Calculations on the aqueous-phase Si-Si bond-breaking reaction of HF<sub>2</sub>⁻ with Si(OSiH<sub>3</sub>)<sub>2</sub>(SiH<sub>3</sub>)-SiH<sub>3</sub> (a model compound for silicon underneath its native oxide layer) (3 additional explicit water molecules, 1 M etchant, associative mechanism) with r²SCAN-D4/SMD//B3LYP-D4 (remark: this method missed its lab check; the change with temperature is unreliable; B3LYP-D4 and ωB97M-V disagree, so the saddle may be misplaced) yield a log10 of the reaction rate per bond in 1/s from the Eyring equation at 80 °C with 1 M etchant of 2.5.
Calculations on the acid attack by aqueous H<sub>3</sub>O⁺ on Si(OH)F<sub>2</sub>-OH that hydrolyzes its Si-O bond (3 additional explicit water molecules, 1 M etchant, associative mechanism) with DLPNO-CCSD(T)/CBS//B3LYP-D4 plus ωB97M-V/SMD solvation (remark: this method missed its lab check; the change with temperature is unreliable; probably too high, as the hydronium must stay beside the bond) yield a log10 of the reaction rate per bond in 1/s from the Eyring equation at 80 °C with 1 M etchant of 1.8 and a log10 of the reaction rate per bond in 1/s from the Eyring equation at 160 °C with 1 M etchant of 2.0.
Calculations on H<sub>3</sub>O⁺-assisted hydrolysis of Si(OSiH<sub>3</sub>)<sub>2</sub>(CH<sub>3</sub>)–OSiH<sub>3</sub> (a cluster mimicking low-k organosilica) at the Si–O bond in water (3 additional explicit water molecules, 1 M etchant, associative mechanism) with DLPNO-CCSD(T)/CBS//B3LYP-D4 plus ωB97M-V/SMD solvation (remark: this method missed its lab check; the change with temperature is unreliable; probably too high, as the hydronium must stay beside the bond) yield a log10 of the reaction rate per bond in 1/s from the Eyring equation at 80 °C with 1 M etchant of -4.3 and a log10 of the reaction rate per bond in 1/s from the Eyring equation at 160 °C with 1 M etchant of -3.0.
With PBE0-D3(BJ)/SMD//B3LYP-D4, we obtain for the aqueous cleavage of the Si-O bond of Si(OH)2-O in the ring Si(OH)2O(Si(OH)2O)2 (a cluster model of strained SiO2) by HF (3 additional explicit water molecules, 1 M etchant, associative mechanism) (remark: this method missed its lab check; the change with temperature is unreliable) a log10 of the reaction rate per bond in 1/s from the Eyring equation at 80 °C with 1 M etchant of 4.1.
With ωB97M-V/C-PCM//B3LYP-D4, we obtain for the aqueous cleavage of the Ge-O bond of Ge(OH)3-OGe(OH)3 (a cluster model of GeO2) by NH3 (3 further explicit waters, etchant at 1 mol/L, associative path) (remark: this method missed its lab check; the change with temperature is unreliable) a log10 of the reaction rate per bond in 1/s from the Eyring equation at 80 °C with 1 M etchant of 2.9.
Calculations on the aqueous cleavage of the Si-C bond of Si(OH)3-C≡CH (a cluster model of a low-k film, as made or after a plasma) by water (3 further explicit waters, in pure water, associative path) with LC-ωPBE-D3(BJ)/SMD//B3LYP-D4 (remark: this method missed its lab check; the change with temperature is unreliable) yield a log₁₀(k<sub>TST</sub>/s⁻¹) per bond (pure H₂O, 80 °C) of -4.9 and a log₁₀(k<sub>TST</sub>/s⁻¹) per bond (pure H₂O, 160 °C) of -3.3.
With ωB97M-V/C-PCM//B3LYP-D4, we obtain for the Ge–H bond-breaking reaction of GeH<sub>3</sub>-H with water in the aqueous phase (neat H₂O, direct path not via an adduct, 3 added explicit H₂O) (remark: this method missed its lab check; the change with temperature is unreliable; ωB97M-V's barriers for Ge and SiGe are far above those from measured etch rates) a log₁₀(k<sub>TST</sub>/s⁻¹) per bond (pure H₂O, 80 °C) of -17.4 and a log₁₀(k<sub>TST</sub>/s⁻¹) per bond (pure H₂O, 160 °C) of -13.1.
Calculations on the reaction of the F⁻ anion with Si(OH)<sub>3</sub>–OSiH<sub>3</sub> (model compound for SiO<sub>2</sub>) that cleaves the Si–O linkage in water (no further explicit waters, etchant at 1 mol/L, associative path) with ωB97M-V/C-PCM//B3LYP-D4 (remark: this method missed its lab check; the change with temperature is unreliable; with so few waters the separated reactants lie too high, so the etchant seems too reactive) yield a log10 of the reaction rate per bond in 1/s from the Eyring equation at 80 °C with 1 M etchant of 6.9.
Calculations on Ge-O bond rupture in the SiGe-oxide model cluster GeF<sub>3</sub>-OSiH<sub>3</sub> by the F⁻ anion in aqueous media (3 additional explicit water molecules, 1 M etchant, associative mechanism) with PBE0-D3(BJ)/SMD//B3LYP-D4 (remark: this method missed its lab check; the change with temperature is unreliable) yield a log10 of the reaction rate per bond in 1/s from the Eyring equation at 80 °C with 1 M etchant of 5.1.
With PBE0-D3(BJ)/SMD//B3LYP-D4, we obtain for the aqueous cleavage of the Ge-Te bond of GeH2(OH)-TeGeH3 (a cluster model of GeTe) by OH⁻ (3 further explicit waters, etchant at 1 mol/L, direct path with no adduct) (remark: this method missed its lab check; the change with temperature is unreliable) a log10 of the reaction rate per bond in 1/s from the Eyring equation at 80 °C with 1 M etchant of 4.1.
Calculations on the aqueous cleavage of the Si-Si bond of SiH3-SiH3 (a cluster model of silicon) by HF with H3O⁺ (1 M pre-complexed etchant, +3 explicit H2O, direct reaction, no adduct formed) with ωB97M-V/C-PCM//B3LYP-D4 (remark: this method missed its lab check; the change with temperature is unreliable) yield a log10 of the Eyring rate constant per bond (s⁻¹) at 80 °C and 1 M preassociated etchant of -11.5.
With LC-ωPBE-D3(BJ)/SMD//B3LYP-D4, we obtain for the aqueous cleavage of the Si-O bond of Si(OH)3-OCH3 (a cluster model of deposited SiO2) by acid hydrolysis with H3O⁺ (3 further explicit waters, etchant at 1 mol/L, associative path) (remark: this method missed its lab check; the change with temperature is unreliable; probably too high, as the hydronium must stay beside the bond) a log10 of the reaction rate per bond in 1/s from the Eyring equation at 80 °C with 1 M etchant of 0.8 and a log10 of the reaction rate per bond in 1/s from the Eyring equation at 160 °C with 1 M etchant of 1.1.
Calculations on the aqueous cleavage of the Si-N bond of Si(OH)2-NH in the ring Si(OH)2NH(SiH2NH) (a cluster model of silicon nitride) by acid hydrolysis with H3O⁺ (3 further explicit waters, etchant at 1 mol/L, associative path) with ωB97M-V/C-PCM//B3LYP-D4 (remark: this method missed its lab check; the change with temperature is unreliable; ωB97M-V's Si-N barriers are far below those from measured etch rates) yield a log10 of the reaction rate per bond in 1/s from the Eyring equation at 80 °C with 1 M etchant of 11.5 and a log10 of the reaction rate per bond in 1/s from the Eyring equation at 160 °C with 1 M etchant of 10.2.
Calculations on the reaction of the F⁻ anion with Ge(SiH<sub>3</sub>)(OH)<sub>2</sub>–SiH<sub>3</sub> (model compound for SiGe) that cleaves the Ge–Si linkage in water (3 additional explicit water molecules, 1 M etchant, associative mechanism) with PBE0-D3(BJ)/SMD//B3LYP-D4 (remark: this method missed its lab check; the change with temperature is unreliable; ωB97M-V's barriers for Ge and SiGe are far above those from measured etch rates) yield a log10 of the reaction rate per bond in 1/s from the Eyring equation at 80 °C with 1 M etchant of -6.9.
Calculations on the aqueous cleavage of the Sc-O bond of Sc(OH)2(H2O)-OSc(OH)2(H2O) (a cluster model of Sc2O3) by water (3 further explicit waters, in pure water, hydrolysis) with LC-ωPBE-D3(BJ)/SMD//B3LYP-D4 (remark: this method missed its lab check; the change with temperature is unreliable; the metal has fewer neighbors than in many solids, so may react far more easily than its film; the metal may hold too few waters; ωB97M-V's barriers on metals are below measured ones; forms with a further bridge, which can be much lower, were left out) yield a log₁₀(k<sub>TST</sub>/s⁻¹) per bond (pure H₂O, 80 °C) of 6.7 and a log₁₀(k<sub>TST</sub>/s⁻¹) per bond (pure H₂O, 160 °C) of 7.7.
With LC-ωPBE-D3(BJ)/SMD//B3LYP-D4, we obtain for the aqueous cleavage of the Si-N bond of SiH2(NH2)-NHSiH3 (a cluster model of hydrogen-rich nitride or polysilazane) by water (helped by H3PO4) (3 further explicit waters, etchant at 1 mol/L, associative path) (remark: this method missed its lab check; the change with temperature is unreliable; probably overstates the barrier, as another protonated group would leave first; ωB97M-V's Si-N barriers are far below those from measured etch rates) a log10 of the reaction rate per bond in 1/s from the Eyring equation at 80 °C with 1 M etchant of 7.4 and a log10 of the reaction rate per bond in 1/s from the Eyring equation at 160 °C with 1 M etchant of 8.5.